Calculated properties

crystal & symmetry & case & functional & remark & result \\
\hline
reaction of H$_{3}$O⁺(aq) with the SiO$_{2}$ model cluster SiF$_{3}$-OSiH$_{3}$ that hydrolyzes the Si–O bond & - & 2 additional explicit H₂O, etchant at 1 mol L⁻¹, associative reaction path & DLPNO-CCSD(T)/CBS//B3LYP-D4 plus ωB97M-V/SMD solvation & this method missed its lab check; the change with temperature is unreliable; probably too high, as the hydronium must stay beside the bond & log10 of the pseudo-first-order Eyring rate constant per bond in s⁻¹ at 80 °C and 1 mol/L etchant -0.4; log10 of the pseudo-first-order Eyring rate constant per bond in s⁻¹ at 160 °C and 1 mol/L etchant 0.4 \\
TiSi2 & Fddd & I trapped at a vacancy of Ti, I next to 4 Ti and 10 Si, one Si atom moved from its own site to a site of Ti, including the vacancy's formation, I taken from HI with release of H2, removed Ti referred to the pure element & r²SCAN+rVV10 on rescaled r²SCAN geometries & not checked against measurements & E$_{sol}$ (no ZPE) 6.45 eV; E$_{sol}$ incl. r2SCAN ZPE 6.47 eV \\